Computed values

Task: estimate the RPBE on r2SCAN geometries result for one impact of a neutral 15 eV Ar atom on amorphous Al2O3 bearing F, in a rearranged configuration (normal incidence, aimed 0.1 Å from the highest Al atom, on a line passing 0.84 Å from an F 1.3 Å above the top and 0.10 Å from an Al at the top, slab at 0 K) (remark: not checked against measurements; one trajectory, not a mean; a learned potential made the glass).
Answer: net energy change of the relaxed slab plus any departed species at rest, relative to the pristine slab and the free projectile 1.37 eV

Q: What does PBEsol on r2SCAN geometries give for one impact of a neutral 25 eV Xe atom on Si(100)-(2×1), with one Br on each dimer atom (incident along the normal, on a line that passes 0.93 Å from Br 2.1 Å above the top and 0.70 Å from Si at the top, slab at 0 K) (remark: not checked against measurements; one trajectory, not a mean)?
A: The net energy change of the relaxed slab plus any departed species at rest, relative to the pristine slab and the free projectile is 3.05 eV.